InP (001) (2x4 mixed-dimer reconstruction, otherwise clean), reaction CH3* → CH3(g) (desorption of a radical) at a surface In atom, nothing adsorbed on one neighboring P, simulation cell of 2.77 nm² by HSE06-D3(BJ)//r²SCAN+rVV10 (remark: not checked against measurements) => desorption energy 1.13 eV
zinc-blende CdS, As interstitial defect (Asᵢ) by G₀W₀@r²SCAN + r²SCAN relaxation energies (remark: a lower state may be missing; a charge may not be stable; not converged with the cell's size; not checked against measurements) => transition level above valence band (+2/+1) 0.99 eV
antiparallel bilayer of SnS2 on ZrS2 midway between AbC AcB and AbC BaC stacking, stacking written from the bottom layer up, anion sites capitalized, lattice mismatch fully accommodated by strain by rev-vdW-DF2 (remark: not checked against measurements) => electrostatic potential step (vacuum above minus below) 12.6 mV
a (111) superlattice of perovskite SrTiO3 and CaZrO3, 3 and 1 cation planes in turn, stress-free, space group R3 by r²SCAN+rVV10 (remark: not checked against measurements) => share of O in the valence band edge 0.96, share of Ti in the conduction band edge 0.85, share of O in the conduction band edge 0.06, share of Zr in the conduction band edge 0.06
one added water molecule (whole or as two hydroxyls) in amorphous In-Ga-Zn oxide (In:Ga:Zn = 2:1:3) by HSE06 hybrid DFT (remark: a learned potential made the glass; not checked against measurements, and a related check on crystals missed) => standard deviation over sites beside voids of the energy as two hydroxyls less that as the whole molecule 0.54 eV
non-crystalline In–Ga–Zn oxide with [In]:[Ga]:[Zn] = 2:1:1, In atom (neighbours O at 2.04, 2.14, 2.23 and 2.31 Å; H at 1.86 Å; nearest metal In at 3.13 Å; 1.86 Å from the defect) at an O vacancy holding two H (charge 0; as two H on metals; the missing O was bonded to 3 In and 1 Zn; nearest metals In at 2.0 Å, In at 2.2 Å, In at 2.3 Å, Zn at 3.1 Å and Ga at 3.6 Å) by LAK ΔSCF on r²SCAN geometries (remark: not checked against measurements; a learned potential made the glass) => core-level In 3d binding-energy shift (relative to its element's mean in the defect-free film) 0.32 eV
OH-terminated α-cristobalite SiO₂(101) bearing 4.9 single Si–OH groups per square nanometer, C atom (in C2H7O3Si; bonded to 3 H and O; one of 2 alike) of the adsorbed product of the step O-Si(nPr)(OMe)2* + H2O → O-Si(OH)(OMe)2* + C3H8 (earlier: Si(nPr)(OMe)3 binds at O-H and loses OMe as MeOH), θ = 0.61 nm⁻² by r²SCAN ΔSCF on r²SCAN+rVV10 geometries (remark: not checked against measurements; the product may have lower forms) => core-level C 1s binding-energy shift (relative to C bonded to 3 H and O in gaseous Si(nPr)(OMe)3) -0.16 eV, initial-state part of the C 1s shift (relative to C bonded to 3 H and O in gaseous Si(nPr)(OMe)3) 0.42 eV, final-state (screening) part of the C 1s shift (relative to C bonded to 3 H and O in gaseous Si(nPr)(OMe)3) -0.58 eV
6.25 cat.% Y + 3.12 cat.% Ge co-doped tetragonal ZrO₂ (P42/nmc) with compensating O vacancies on 1.56% of O sites, stress-free, Zr₂₉Y₂GeO₆₃ SQS supercell, one configuration by r²SCAN+rVV10 (remark: this method missed its lab check) => mean static permittivity (at fixed strain) 34.2, lowest principal static permittivity (at fixed strain) 21.7, middle principal static permittivity (at fixed strain) 38.3, highest principal static permittivity (at fixed strain) 42.5
gas-phase dissociative ionization e⁻ + GaMe(NiPr2) → Ga(NiPr2) + CH3⁺ + 2 e⁻ by PBE0-D3(BJ)//ωB97X-D3(BJ) (remark: not checked against measurements) => thermochemical threshold energy at 0 K 11.06 eV
Nd substituting for Hf at the 180° domain wall on (010) in ferroelectric orthorhombic (Pca2_1) Hf₀.₅Zr₀.₅O₂, Pbca-like DW, reversed tetragonal mode, in-register polar layers, c-layered cations, q = -1, defect at nonpolar parent position (0, 0, 0), A_DW = 53 Å² per defect, DW motion via the through-cation-plane O path by LDA on r²SCAN+rVV10 geometries (remark: not checked against measurements) => barrier for the same area of wall without the defect 0.766 eV
non-crystalline In–Ga–Zn oxide with [In]:[Ga]:[Zn] = 2:3:1, O atom (bonded to 3 Ga; 3.17 Å from the defect) at an O vacancy (charge 0; the missing O was bonded to 1 In, 1 Ga and 1 Zn; nearest metals Ga at 1.4 Å, Zn at 2.0 Å, In at 2.0 Å, In at 3.3 Å and Zn at 3.4 Å) by r2SCAN meta-GGA (remark: not checked against measurements; a learned potential made the glass; with the core hole its sign may differ) => initial-state O 1s binding-energy shift (relative to its element's mean in the defect-free film) 0.14 eV, initial-state O 1s binding-energy shift (relative to the same atom without the defect) 0.19 eV
monoclinic HfO₂(001) sandwiched between TiN(111) electrodes, N atom (bonded to 6 Ti at 2.05 to 2.13 Å; 1.1 Å into the electrode from the electrode's outer plane) in a stack by r2SCAN meta-GGA (remark: one small model of the interface) => Bader charge of N (ground state) -1.88 e
SiH₃N(CH₃)₂/Mo(111) by detailed balance with unit sticking on RPBE//rev-vdW-DF2 (remark: the same calculation in rev-vdW-DF2 missed its lab check on binding energies; some starts fell apart, so it may be short-lived) => log10 of the desorption rate constant in s⁻¹ (200 °C) 5.6, log10 of the desorption rate constant in s⁻¹ (300 °C) 7.7, log10 of the desorption rate constant in s⁻¹ (400 °C) 9.2
polar orthorhombic (Pca21) HfO2 with Ca on 3.12% of the cation sites and compensating vacancies on 1.56% of the O sites, (001) film at +3% biaxial strain, one quasi-random Hf31CaO63 cell by DFT-LDA (remark: not checked against measurements) => mean static permittivity (at fixed strain) 24.7, static permittivity normal to the film (at fixed strain) 24.6, mean optical permittivity 5.08, static permittivity along the long axis a (at fixed strain) 21.1, static permittivity along b (at fixed strain) 28.2, static permittivity along the polar axis c (at fixed strain) 24.6
antipolar orthorhombic (Pbca) HfO2 with Gd on 6.25% of the cation sites, Ce on 3.12% of the cation sites and compensating vacancies on 1.56% of the O sites, stress-free, one quasi-random Hf29Gd2CeO63 cell by GGA-PBEsol (remark: not checked against measurements) => shortest edge of the pseudocubic cell 5.035 Å, middle edge of the pseudocubic cell 5.099 Å, longest edge of the pseudocubic cell 5.241 Å
heavily tellurium-doped 3C-SiC (F-43m, doping concentration 3.0×10²¹ cm⁻³, 6.25% C-site substitution), neutral dopants in a periodic supercell, undoped r2SCAN lattice parameters, without SOC by r2SCAN meta-GGA (remark: not checked against measurements) => mean energy of the Te p level in the valence band (above the valence band edge) -0.83 eV, bottom of the Te p level in the valence band (above the valence band edge) -1.13 eV, top of the Te p level in the valence band (above the valence band edge) -0.33 eV, filling of the Te p level in the valence band 100 %, share on Te of the Te p level in the valence band 28 %
Σ3 [11̄0] (772̄)/(1 1 10) asymmetrical tilt grain boundary in bcc niobium by r2SCAN meta-GGA (remark: not checked against measurements) => work of separation to the crystal's plain, relaxed faces 4.03 J/m², work of cleaving the perfect crystal on the boundary's planes 4.93 J/m²
gas-phase oxidative addition of N₂H₄ to RhCl(PF₃)₂ to form Rh(NH₂)₂Cl(PF₃)₂ by transition-state theory with Eckart tunneling on r²SCAN-D4//ωB97X-D3(BJ) (remark: the same calculation in ωB97M-V missed its lab check on rates; spin-contaminated; needs a change of spin, so may be far slower; may be far slower at low pressure; the pair may be trapped as a complex) => log10 of the rate constant in cm³ molecule⁻¹ s⁻¹ (100 °C, singlet path, high-pressure limit) -16.5, log10 of the rate constant in cm³ molecule⁻¹ s⁻¹ (200 °C, singlet path, high-pressure limit) -16.1, log10 of the rate constant in cm³ molecule⁻¹ s⁻¹ (300 °C, singlet path, high-pressure limit) -15.8, log10 of the rate constant in cm³ molecule⁻¹ s⁻¹ (400 °C, singlet path, high-pressure limit) -15.6
clean copper (111) surface, reaction [C4H9S]* + Ru(EtCp)2 → EtCp* + [C4H9S]Ru(EtCp) (Ru(EtCp)2 = bis(ethylcyclopentadienyl)ruthenium) at a full inhibitor layer of butanethiol (bound by BuSH → C4H9S* + ½ H2; 6.1 per nm²), 1.48 nm² slab cell, gas phase at 10 Pa by transition-state theory on optB88-vdW//r²SCAN+rVV10 (remark: not checked against measurements; a surface atom is drawn up, over an unknown barrier; an inhibitor lifts off the surface, over an unknown barrier; from a constrained structure, not a true saddle; includes a rearrangement of the surface; the top may be a constrained point on the way into the layer; with estimated vibrations) => log10 of the rate constant of the reaction from the adsorbed state in s⁻¹ (250 °C) -20.0
α-Al₂O₃, substitutional P impurity at the Al site (PAl), charge +1, spin 1/2, about C3 symmetry, nucleus: Al with 6 O at 1.82 to 2.11 Å, 3.42 Å from the atom with the most spin, mean of 3 alike by DD-PBE0 on HSE06 geometries (remark: this charge is never the stable one; the isotropic part lacks core polarization) => isotropic ²⁷Al hyperfine coupling a 4.86 MHz, axial ²⁷Al hyperfine coupling b (A∥ = a + 2b) 0.76 MHz
amorphous HfO2 with 6.7 OH per nm², reaction [C6H6N]* + HfCp2Me2 → Me* + [C6H6N]Hf(C5H5)2Me (HfCp2Me2 = bis(cyclopentadienyl)dimethylhafnium) at a full inhibitor layer of aniline (bound by aniline + OH* → C6H6N* + H2O; 4.2 per nm²), 1.19 nm² cell, gas at 10 Pa by transition-state theory on ωB97M-V//r²SCAN+rVV10 (remark: not checked against measurements; one patch of a glass that a learned potential made; with estimated vibrations) => log10 of the net rate per site in s⁻¹, ignoring competing reactions (150 °C) -17.9, log10 of the net rate per site in s⁻¹, ignoring competing reactions (250 °C) -15.0, log10 of the net rate per site in s⁻¹, ignoring competing reactions (350 °C) -13.0
the gas-phase reaction Ru(vtms)(CO)4 → Ru(CO)4 + SiMe3(vinyl), vtms: vinyltrimethylsilane by ωB97M(2)//PBE0-D3(BJ) (remark: this method missed its lab check) => bond dissociation enthalpy at 298 K 143.3 kJ/mol
gas-phase oxidative addition of H₂ to Pt(CH₃)₂(CO) to form PtH₂(CH₃)₂(CO) by ωB97X-D3(BJ) => Hirshfeld charge on the Pt in the first reactant 0.26 e, H-H distance (reacting bond in the second reactant) 0.76 Å, H-H Mayer bond order (reacting bond in the second reactant) 1.00
bare RuAl(110), F atom (in F3Si; bonded to Si, and to Ru of the surface) of reacted SiF4 (split into F3Si (on Ru) and F (on Al and Ru)), coverage 1.00 per nm² by RPBE ΔSCF on r²SCAN+rVV10 geometries (remark: its lab check passed, but had no case like this; other products may be lower) => core-level F 1s binding energy (from the Fermi level, calibrated to one measured line) 685.14 eV